Simulation summary

compound & space group & case & method & remark & log10 of the phosphorus solubility (atoms per host atom) at 100 °C & log10 of the phosphorus solubility (atoms per host atom) at 400 °C & log10 of the phosphorus solubility (atoms per host atom) at 800 °C \\
\hline
TaC & Fm-3m & interstitial P, P takes a site of C and pushes that atom out, under 1 bar each of PH3 and H2, if no compound forms & PBEsol on rescaled r2SCAN geometries & not checked against measurements; the small cell strains the interstitial, raising its energy & -91.0 & -49.8 & -30.5 \\